When Si: the Si(001) surface with 1 C, 2 F and 1 H added, and 1 Si removed, structure fe9daf is calculated with PBEsol, the E$_{rel}$ (start = 0) is -0.34 eV.